{"compound": "amorphous GaZnO_x (Ga/Zn = 1/2)", "system": "Zn atom (bonded to 4 O; 3.35 Å from the defect) at an O vacancy holding one H (charge -1; as H on metal; the missing O was bonded to 2 Ga and 1 Zn; nearest metals Zn at 1.8 Å, Ga at 1.9 Å, Ga at 2.1 Å, Zn at 2.7 Å and Ga at 3.4 Å)", "method": "r2SCAN", "remark": "not checked against measurements; a learned potential made the glass; metals trap two of the electrons, and in HSE06 such forms are almost never as stable as charge +1; without the cell's charged background, about 0.2 eV higher per unit of positive charge; with the core hole its sign may differ", "initial-state Zn 1s binding energy relative to the average for zinc in the defect-free film [eV]": 0.04, "ΔEB(Zn 1s, initial state) with respect to the same site in the defect-free cell [eV]": 0.02}
{"compound": "amorphous In-Ga-Zn oxide (In:Ga:Zn = 1:3:6)", "system": "Zn atom (bonded to 4 O; 2.34 Å from the defect) at an O vacancy holding one H (charge -1; as H on metal; the missing O was bonded to 1 In, 1 Ga and 2 Zn; nearest metals Zn at 1.5 Å, Ga at 1.7 Å, Zn at 2.0 Å, In at 2.6 Å and Ga at 3.5 Å)", "method": "r2SCAN", "remark": "not checked against measurements; a learned potential made the glass; metals trap two of the electrons, and in HSE06 such forms are almost never as stable as charge +1; without the cell's charged background, about 0.2 eV higher per unit of positive charge; with the core hole its sign may differ", "initial-state Zn 1s binding energy relative to the average for zinc in the defect-free film [eV]": 0.07, "ΔEB(Zn 1s, initial state) with respect to the same site in the defect-free cell [eV]": -0.07}